First-principles data

1. Rh2Cu (#164): DFT (r2SCAN) reflectance dip wavelength 430 nm, dip reflectance 69 %
2. Ti6Mn5Rh (#71): DFT (r2SCAN) electric field gradient Vzz at Rh 0.82 ×10²¹ V/m², Rh quadrupolar asymmetry parameter ηQ 0.96